The neutral carbon vacancy (next to 1 Mo and 3 Si) in W2MoSiC4 (space group P3m1, No. 156) (32-atom supercell) was studied in SCAN+rVV10, where its D(E) averaged from about 0.4 eV below to about 0.4 eV above EF equals 0.449 states/eV per atom. A neutral ruthenium self-interstitial in YRuSi (space group P4/nmm, No. 129) (24-atom supercell) was studied in HSE06, where its D(E) averaged from about 0.4 eV below to about 0.4 eV above EF equals 0.450 states/eV per atom.